| formula | symmetry | case | functional | remark | result |
|---|---|---|---|---|---|
| SnZr2CGe2 | I-4m2 | -1.5% biaxial strain in the (001) plane | GGA-PBE | doubtful | E_strain 2.170 meV atom⁻¹ |
| Mo2WNbSe8 | Imm2 | -1.5% biaxial strain in the (010) plane | PBE+D3(BJ) | - | E_strain 6.623 meV atom⁻¹; avg. in-plane stress (+ = tension) -3.482 GPa |
| Nb2Ti2HfN5 | R3m | +2% uniaxial strain along [0001], other dimensions held | MACE-MPA-0 (machine-learned potential) | - | E_strain 4.800 meV atom⁻¹; stress along the uniaxial loading direction (positive for tension) 7.197 GPa |
| ZnCdSe2 | P-4m2 | +3% biaxial strain in the (001) plane, other dimensions held | MACE-MPA-0 (machine-learned potential) | - | E_strain 14.03 meV atom⁻¹; avg. in-plane stress (+ = tension) 2.635 GPa |
| TaLa3O7 | Cmmm | -1% biaxial strain in the (001) plane | MACE-MPA-0 (machine-learned potential) | - | E_strain 2.076 meV atom⁻¹; avg. in-plane stress (+ = tension) -2.163 GPa |
| Nb6AlSb | Pm-3 | +1% uniaxial strain along [111] | PET-MAD-S 1.6 (machine-learned potential) | - | E_strain 0.787 meV atom⁻¹; stress along the uniaxial loading direction (positive for tension) 1.458 GPa |
| RuCo2NiSi8 | P2/m | -3.6% biaxial strain in the (100) plane, other dimensions held | GFN1-xTB (tight binding) | - | E_strain 41.38 meV atom⁻¹; avg. in-plane stress (+ = tension) -14.00 GPa |
| FeMnTe2 | P-3m1 | -1% biaxial strain in the (0001) plane | MACE-MPA-0 (machine-learned potential) | - | E_strain 1.129 meV atom⁻¹; avg. in-plane stress (+ = tension) -0.864 GPa |
| SrSe | Fm-3m | +1.2% shear strain between [001] and [110] | PET-OMat-S (machine-learned potential) | - | E_strain 0.301 meV atom⁻¹; σ_shear 0.254 GPa |
| CdPbSeTe | R3m | +0.8% uniaxial strain along [0001] | PET-OMat-S (machine-learned potential) | - | E_strain 0.217 meV atom⁻¹; stress along the uniaxial loading direction (positive for tension) 0.292 GPa |
| PtRb2S2 | Immm | -3.6% uniaxial strain along [100] | CHGNet 0.3.0 (machine-learned potential) | - | E_strain 5.880 meV atom⁻¹; stress along the uniaxial loading direction (positive for tension) -1.708 GPa |
| GeSiO4 | Cmmm | +1.5% uniaxial strain along [100] | vdW-DF-C09 | - | E_strain 2.810 meV atom⁻¹; stress along the uniaxial loading direction (positive for tension) 6.697 GPa |
| CuAu-ordered GaInSb2 | - | +2% biaxial strain in the (001) plane | GGA-PBEsol | - | E_strain 4.803 meV atom⁻¹; avg. in-plane stress (+ = tension) 1.224 GPa |
| hcp Mg | P63/mmc | +1.5% uniaxial strain along [11-20] | EAM (force field) | - | E_strain 0.896 meV atom⁻¹; stress along the uniaxial loading direction (positive for tension) 0.827 GPa |
| YAgCs2Cl6 | Fm-3m | +2% biaxial strain in the (001) plane, other dimensions held | GGA-PBEsol | - | E_strain 3.959 meV atom⁻¹; avg. in-plane stress (+ = tension) 1.112 GPa |
| Ta2O5 | Cmmm | +0.75% biaxial strain in the (001) plane | revPBE | - | E_strain 2.611 meV atom⁻¹; avg. in-plane stress (+ = tension) 3.835 GPa |
| SnZrMg4O8 | P2/m | +1.5% biaxial strain in the (001) plane | MACE-MPA-0+D3(BJ) (machine-learned potential) | - | E_strain 3.989 meV atom⁻¹; avg. in-plane stress (+ = tension) 3.585 GPa |
| InI | Cmcm | -0.8% uniaxial strain along [010] | PET-OMat-S+D3(BJ) (machine-learned potential) | - | E_strain 0.233 meV atom⁻¹; stress along the uniaxial loading direction (positive for tension) -0.275 GPa |
| tetragonal rutile VO2 | - | -2.4% uniaxial strain along [001] | MACE-MPA-0 (machine-learned potential) | - | E_strain 3.649 meV atom⁻¹; stress along the uniaxial loading direction (positive for tension) -4.296 GPa |
| Na6S5O | P3 | +2% uniaxial strain along [1-100], other dimensions held | MACE-MPA-0 (machine-learned potential) | - | E_strain 1.329 meV atom⁻¹; stress along the uniaxial loading direction (positive for tension) 0.931 GPa |
| hexagonal BN | - | -1.6% uniaxial strain along [1-100] | DFT-LDA | - | E_strain 6.122 meV atom⁻¹; stress along the uniaxial loading direction (positive for tension) -14.02 GPa |
| In6P5As | C222 | -0.8% biaxial strain in the (001) plane | GFN1-xTB (tight binding) | - | E_strain 0.790 meV atom⁻¹; avg. in-plane stress (+ = tension) -0.596 GPa |
| PbZrO3 | P4mm | +3.6% biaxial strain in the (100) plane, other dimensions held | SevenNet-0+D3(BJ) (machine-learned potential) | - | E_strain 28.79 meV atom⁻¹; avg. in-plane stress (+ = tension) 7.576 GPa |
| Cd6SSe5 | P3m1 | +1.12% shear strain between [0001] and [11-20] | GGA-PBE | - | E_strain 0.154 meV atom⁻¹; σ_shear 0.143 GPa |
| AlTlSe2 | I4/mcm | +2.25% biaxial strain in the (100) plane, other dimensions held | GGA-PBEsol | - | E_strain 6.926 meV atom⁻¹; avg. in-plane stress (+ = tension) 1.828 GPa |
| AlGa2InO6 | Cm | +2% biaxial strain in the (010) plane, other dimensions held | MACE-MPA-0 (machine-learned potential) | - | E_strain 9.117 meV atom⁻¹; avg. in-plane stress (+ = tension) 6.021 GPa |
| Cd2SSe | Pm | -1.5% uniaxial strain along [100], other dimensions held | PET-MAD-S 1.6 (machine-learned potential) | - | E_strain 1.471 meV atom⁻¹; stress along the uniaxial loading direction (positive for tension) -1.164 GPa |
| Ni2Pd3Co | C2/m | -4.5% uniaxial strain along [001], other dimensions held | SevenNet-l3i5 (machine-learned potential) | - | E_strain 25.11 meV atom⁻¹; stress along the uniaxial loading direction (positive for tension) -13.96 GPa |
| ZnTe | F-43m | -0.8% biaxial strain in the (001) plane | PBE+D3(BJ) | - | E_strain 0.968 meV atom⁻¹; avg. in-plane stress (+ = tension) -0.451 GPa |
| GaIn4As3Sb2 | Cm | +0.8% biaxial strain in the (010) plane | PET-OMAD-S+D3(BJ) (machine-learned potential) | - | E_strain 1.084 meV atom⁻¹; avg. in-plane stress (+ = tension) 0.759 GPa |
| In2SbBi | P21/m | +2.4% biaxial strain in the (001) plane, other dimensions held | GGA-PBEsol | doubtful | E_strain 8.569 meV atom⁻¹ |
| Ba2ZrTiO6 | Pmm2 | +1.6% uniaxial strain along [100] | rigid-ion Morse (force field) | doubtful | E_strain 2.684 meV atom⁻¹; stress along the uniaxial loading direction (positive for tension) 3.782 GPa |